{"compound": "ZrHfO4", "space_group": "#4", "system": "Re_Zr center, atomically ordered alloy", "method": "r2SCAN meta-GGA", "remark": "the spin is unsure", "number of unpaired electrons in the +3 charge state": 0.0, "number of unpaired electrons in the +2 charge state": 1, "number of unpaired electrons in the +1 charge state": 2, "number of unpaired electrons in the 0 charge state": 3, "number of unpaired electrons in the -1 charge state": 2, "number of unpaired electrons in the -2 charge state": 1}
{"compound": "MgAl2O4 spinel", "space_group": "Fd-3m", "system": "Si on O's site", "method": "r2SCAN meta-GGA", "remark": "the spin is unsure", "number of unpaired electrons in the +5 charge state": 1, "number of unpaired electrons in the +4 charge state": 0.0, "number of unpaired electrons in the +2 charge state": 0.0, "number of unpaired electrons in the +1 charge state": 3, "number of unpaired electrons in the 0 charge state": 2, "number of unpaired electrons in the -1 charge state": 1}